DFT results

formula & symmetry & case & functional & remark & result \\
\hline
polar Pca2₁ phase of HfO2 with 6.25 cat.% Gd and compensating vacancies on 1.56% of O sites & - & (001) film at -1% biaxial strain, one quasi-random Hf30Gd2O63 cell & LDA & not checked against measurements; 4f levels left out & calculated bandgap energy (counting any defect levels) 3.35 eV \\
TiN & Fm-3m & Pt_i migration & r2SCAN & - & Q_Bader(Pt), lowest-energy state -1.30 e; magnetic moment of Pt in the lowest-energy state 0.0 μB; relaxation volume in the lowest-energy state 27.3 Å3; minimum Pt-Ti distance in the ground state 2.34 angstrom; minimum Pt-N distance in the ground state 2.94 angstrom \\
N2 adsorbed on F-precovered Ir(211) with 11.0 F atoms per nm² & - & 1.09 nm² cell & RPBE//rev-vdW-DF2 & the same calculation in rev-vdW-DF2 missed its lab check on clean surfaces; the layer rearranges into a higher form than its reference, and a lower one may exist & adsorption energy E_ads (negative = bound) 0.64 eV; weakening of adsorption relative to the clean surface (positive if weaker) 1.26 eV \\
the reaction BF2* → BF* + F* on Mo(321) & - & - & harmonic transition-state theory on r²SCAN+rVV10//rev-vdW-DF2 & the same calculation in rev-vdW-DF2 missed its lab check on barriers & log10(kf/s⁻¹) at 200 °C 12.2; log10(kf/s⁻¹) at 300 °C 12.2; log10(kf/s⁻¹) at 400 °C 12.3; lg(k_rev/s⁻¹) at 300 °C, site-normalised, unit coverages 0.9 \\
a-SiO2 with a surface OH coverage of 4.1 per nm² & - & MoCl5 adsorbed on a full inhibitor layer of bis(dimethylamino)dimethylsilane (bound by SiMe2(NMe2)2 + H* → SiC4H12N* + C2H7N; 2.1 per nm²), less one molecule per cell,, 1.45 nm² cell, gas at 10 Pa & transition-state theory on rev-vdW-DF2//r²SCAN+rVV10 & not checked against measurements; a better pose may have been missed; one patch of a glass that a learned potential made; the reference layer relaxed to a lower form; the slab has a lower form; with estimated vibrations & lg θeq for molecular adsorption at 400 °C, with no reactions considered -8.7 \\
bond cleavage in (CH3)3CNH* yielding (CH3)3CN* and H* on the Mo/N-terminated (001) facet of β-phase Mo2N & - & - & harmonic transition-state theory on RPBE//rev-vdW-DF2 & - & log10(kf/s⁻¹) at 200 °C 4.8; log10(kf/s⁻¹) at 300 °C 6.4; log10(kf/s⁻¹) at 400 °C 7.5; lg(k_rev/s⁻¹) at 300 °C, site-normalised, unit coverages 1.9 \\
AlRu & Pm-3m & point defect Pt_Al & r²SCAN + defect scattering theory & not checked against measurements & dρ_0/dc (c → 0) 6.91 μΩ cm per at.% \\
zinc-blende SiC (3C, F-43m) with 3.7% As substitution on the Si sublattice (1.8×10²¹ dopants/cm³) & - & periodic array of neutral dopants, at the undoped r2SCAN lattice, no spin-orbit coupling & LAK on r²SCAN geometries & not checked against measurements & number of free electrons per dopant atom 1 \\